Calculated properties

TiCo8 (space group I4/mmm) / DFT-PBEsol / incompressibility 222 GPa
Sr4RuGaO8 (space group Cmmm) / DFT-PBEsol (remark: not the ground state) / incompressibility 128 GPa
SnGe2SiSe8 (space group P2) / DFT-HSE06 / incompressibility 17 GPa
HfPd2Au (space group P4/mmm) / DFT-PBEsol / incompressibility 183 GPa
ordered WGe0.75Si1.25 (space group Amm2) / PET-OMat-S (machine-learned potential) / incompressibility 196 GPa
Ba3Mg6Pt3Ag2Au (space group Fmm2) / MACE-MPA-0 (machine-learned potential) / incompressibility 42 GPa
Zr2Nb2CN (space group P4mm) / PET-OMat-S (machine-learned potential) / incompressibility 171 GPa
SnGe4CSi2 (space group P1) / SevenNet-0 (machine-learned potential) / incompressibility 68 GPa
NbNiAl2 (space group I-4m2) / DFT-PBEsol / incompressibility 152 GPa
RhPt2Sn4 (space group R-3m) / DFT-PBEsol / incompressibility 128 GPa
InGaNSb (space group Pmn21) / MACE-MPA-0 (machine-learned potential) / incompressibility 56 GPa
BaAl2Ti2O8 (space group P-3) / DFT-PBEsol / incompressibility 77 GPa